Formula; Space group; System; Method; Remark; Workfunction [eV]; experiment
rutile VO2; P42/mnm; (110) surface, 9.6 Å film; DFT (PBEsol); -; 5.32; VO2 (P21/c): work function = 4.81 eV
Zr4IrGa; I422, #97; (100) facet, 13.2 Å thick film; r2SCAN+SOC; -; 3.25; -
CoNi2Al4; C2/m, #12; (100) facet, 8.7 Å thick film; DFT (r2SCAN); -; 4.30; -
AuAl; P6_3/mcm, #193; (0001) facet, 9.5 Å thick film; hybrid DFT (HSE06); -; 4.63; -
K2AlF6; P-3m1; (10-10) surface, 9.7 Å film; DFT (r2SCAN); -; 7.75; -
BaGa5; -; (10-10) film, about 8 Å thick, with Al for the outermost Ga; DFT (PBEsol); -; 4.05; -
Zr6N5O; C2/m, #12; (010) facet, 14.5 Å thick film; BLYP; -; 2.59; -
WMn2Si; Fm-3m, #225; (110) facet, 10.1 Å thick film; vdW-DF2; doubtful; 4.98; -